Calculated properties

Crystal, System, Theory, Remark, Lowest-formation-energy charge state across the whole amorphous InGa₃Zn₂O₈ band gap [e]
substitutional Al on an Ga site near the amorphous HfO₂/amorphous InGa₃Zn₂O₈ interface, 1.1 angstroms inside the InGa₃Zn₂O₈ (amorphous) from interface 1, r2SCAN, one site in one model; shallow levels aren't counted, 0.00
oxygen vacancy (V_O) close to the interface between amorphous Al₂O₃ and amorphous InGa₃Zn₂O₈, "5.2 Å deep in the a-Al₂O₃ layer measured from interface 1, bonded to 4 Al", HISS, one site in one model; shallow levels aren't counted; a lower structure may be missing, 2